Computed values

formula	symmetry	system	functional	result
A15 Nb3Pb	Pm-3n	-	HSEsol	DOS within ~0.4 eV of E_F 0.949 states/eV per atom
Au5Zn2Ga2	-	(001)-oriented film, roughly 10 angstroms thick, using the ordered phase's crystallographic axes, outermost gold atoms replaced by copper	DFT-PBEsol	electron work function 4.31 eV